DFT results

When CuTaTiW [F-43m] is calculated with DFT-LDA, the formation energy per atom is 0.03 eV per atom. When Hf3Zn [Pm-3m] is calculated with r2SCAN meta-GGA, the formation energy per atom is -0.06 eV per atom. When S5TeVW2 [Cm] is calculated with rVV10, the formation energy per atom is -0.76 eV per atom. When Ba4Se3Sr2Te3 [P-1] is calculated with DFT (PBEsol), the formation energy per atom is -1.90 eV per atom. We ran r2SCAN meta-GGA on Rh2CuGa [Fm-3m] and found that its formation energy per atom is -0.41 eV per atom. We ran PET-OMat-S (machine-learned potential) on Ag10PtAu [Fmmm] and found that its formation energy per atom is -0.02 eV per atom. When Pd2AgS3 [P-3m1] is calculated with MACE-MPA-0 (machine-learned potential), the formation energy per atom is -0.23 eV per atom. When Cl6Na3Sc [R-3] is calculated with DFT (PBEsol), the formation energy per atom is -1.99 eV per atom. When Al3Ga5N7P [P3m1] is calculated with DFT-LDA (remark: doubtful: it includes the strain energy of another functional's geometry), the formation energy per atom is -0.93 eV per atom. We ran WC on AsNaSn [P3m1] and found that its formation energy per atom is -0.32 eV per atom. We ran r2SCAN meta-GGA on InGaPSb [R3m] and found that its formation energy per atom is -0.17 eV per atom. When NaGeP [P3m1] is calculated with r2SCAN-L, the formation energy per atom is -0.36 eV per atom. When AsBrCdS2 [C2/m] is calculated with r2SCAN+D4, the formation energy per atom is -0.62 eV per atom. We ran r2SCAN meta-GGA on Cu2FeI4 [I-42m] and found that its formation energy per atom is -0.39 eV per atom. When YZnIn5 [P4/mmm] is calculated with r2SCAN meta-GGA, the formation energy per atom is -0.26 eV per atom. We ran MACE-MPA-0 (machine-learned potential) on BaGa2Pd3 [P6/mmm] and found that its formation energy per atom is -0.72 eV per atom.